SevenNet-l3i5+D3(BJ) (machine-learned potential) predicts that Cd4ZnS5 (space group R3m) (remark: without LO-TO splitting) has a top optical phonon of 315 cm⁻¹.

r²SCAN predicts that Fe2RuGa3 (space group P4/mmm) (remark: doubtful: it relaxed to a cell whose proportions differ from the given one's by over 8%) has a lowest optical phonon at the zone centre (negative if imaginary) of 85.21 cm⁻¹.